DFT results

With HSE06@PBE, we obtain for the (110) surface of HfZrO4 (I41/a) (7.1 Å film) an ionisation energy of 7.0 eV. Calculations on a neutral cadmium-site vacancy (site 1 of 4) in ordered CdS0.75Se0.25 (#156) (32-atom cell, from the pure elements) with MACE-MPA-0 (machine-learned potential) yield a formation energy E_f of 2.7 eV.